Task: estimate the HSE06-D3(BJ)//r2SCAN+rVV10 result for the reaction O-V(NMe2)3* → O-V(NMe2)(NMeCH2)* + HNMe2 (hydrogen transfer between ligands; following O-H* + V(NMe2)4 → O-V(NMe2)3* + HNMe2; the grafted V is bonded to one O of the surface) on silanol-terminated SiO2(101) in the α-cristobalite structure, αOH = 4.9 OH/nm² (single silanols only) (1.63 nm² surface cell) (remark: not checked against measurements; the reference surface isn't in its lowest form).
Answer: desorption energy of the gaseous product 0.92 eV